HfZrO4 (I-4m2); GGA-PBEsol; average volume per atom: 14.0 Å3/atom
Ga2AlP3 (#36); MACE-MPA-0 (machine-learned potential); average volume per atom: 21.0 Å3/atom